Simulation summary

According to DFT (r2SCAN), an O atom (bonded to 2 In and 1 Ga; 2.61 Å from the defect) at an O vacancy (charge 0; the missing O was bonded to 3 In and 1 Ga; nearest metals In at 1.9 Å, In at 2.1 Å, In at 2.3 Å, Ga at 2.9 Å and Zn at 3.3 Å) in amorphous multicomponent oxide with In, Ga and Zn cations in a mole ratio of 3:1:2 (remark: such values missed their lab check; a learned potential made the glass) has a quadrupole coupling C_Q of ¹⁷O of 4.41 MHz and a field-gradient asymmetry η of 0.72.